Simulation summary

Q: What does PET-MAD-S 1.6 (machine-learned potential) give for Y3PdAg2 [P4/mmm] (at 0.5 GPa)?
A: The atomic volume is 22.9 A^3/atom.

Q: What does WC give for Ba3SrGe2Se8 [Pm]?
A: The calculated energy gap is 1.15 eV.